First-principles data

tetragonal Sr2Rh3PdSb4 (space group P-4m2) | r²SCAN | interband ε_2 at 0.5 eV 58 | interband ε_2 at 0.75 eV 43 | interband ε_2 at 1 eV 31 | interband ε_2 at 1.25 eV 23 | interband ε_2 at 1.5 eV 13 | interband ε_2 at 2 eV 8.0
rhombohedral Rb5GaAs2 (space group R-3m) | r2SCAN+rVV10 | interband ε_2 at 0.5 eV 11 | interband ε_2 at 0.75 eV 6.9 | interband ε_2 at 1 eV 2.4 | interband ε_2 at 1.25 eV 1.1 | interband ε_2 at 1.5 eV 0.42 | interband ε_2 at 2 eV 0.27
Ba3In (space group P63/mmc) | r²SCAN | interband ε_2 at 0.5 eV 36 | interband ε_2 at 0.75 eV 43 | interband ε_2 at 1 eV 28 | interband ε_2 at 1.25 eV 21 | interband ε_2 at 1.5 eV 20 | interband ε_2 at 2 eV 11
Ca3Bi5 (space group I-4m2) | r2SCAN+rVV10 | interband ε_2 at 0.5 eV 70 | interband ε_2 at 0.75 eV 57 | interband ε_2 at 1 eV 60 | interband ε_2 at 1.25 eV 45 | interband ε_2 at 1.5 eV 46 | interband ε_2 at 2 eV 25
hexagonal Mg3Pd2PtGa3 (space group P-62m) | r²SCAN | interband ε_2 at 0.5 eV 183 | interband ε_2 at 0.75 eV 85 | interband ε_2 at 1 eV 53 | interband ε_2 at 1.25 eV 44 | interband ε_2 at 1.5 eV 33 | interband ε_2 at 2 eV 17
cubic Sc3Zn3O (space group Fd-3m) | r²SCAN | interband ε_2 at 3 eV 8.8 | interband ε_2 at 5 eV 9.7
orthorhombic Ca2InGe (space group Amm2) | r²SCAN | interband ε_2 at 3 eV 13 | interband ε_2 at 5 eV 5.6
cubic Zr4Ni2N (space group Fd-3m) | r²SCAN | interband ε_2 at 3 eV 17 | interband ε_2 at 5 eV 9.0
tetragonal BaScMgSn2 (space group I-4m2) | r²SCAN | interband ε_2 at 3 eV 13 | interband ε_2 at 5 eV 6.7
monoclinic ordered Y3GeTe1.5S0.5 (space group C2/m) | r2SCAN+rVV10 | interband ε_2 at 3 eV 7.3 | interband ε_2 at 5 eV 9.1
monoclinic ordered Mg1.5Zn3.5Au2 (space group C2/m) | r²SCAN | interband ε_2 at 3 eV 11 | interband ε_2 at 5 eV 3.4
trigonal Sb2S (space group P-3m1) | r2SCAN+rVV10 | interband ε_2 at 3 eV 24 | interband ε_2 at 5 eV 6.4
tetragonal La2Pd4Ga3Bi (space group P-4m2) | r²SCAN | interband ε_2 at 3 eV 8.2 | interband ε_2 at 5 eV 7.7
tetragonal Ta2CrB2 (space group P4/mbm) | r²SCAN | interband ε_2 at 0.5 eV 50 | interband ε_2 at 0.75 eV 48 | interband ε_2 at 1 eV 48 | interband ε_2 at 1.25 eV 46 | interband ε_2 at 1.5 eV 32 | interband ε_2 at 2 eV 22
tetragonal La4SnTe3 (space group I4/mmm) | r2SCAN+rVV10 | interband ε_2 at 0.5 eV 8.9 | interband ε_2 at 0.75 eV 4.1 | interband ε_2 at 1 eV 3.9 | interband ε_2 at 1.25 eV 5.6 | interband ε_2 at 1.5 eV 7.7 | interband ε_2 at 2 eV 8.3
tetragonal Ti5TaAl4 (space group P4/mmm) | r²SCAN | interband ε_2 at 0.5 eV 39 | interband ε_2 at 0.75 eV 43 | interband ε_2 at 1 eV 41 | interband ε_2 at 1.25 eV 38 | interband ε_2 at 1.5 eV 32 | interband ε_2 at 2 eV 23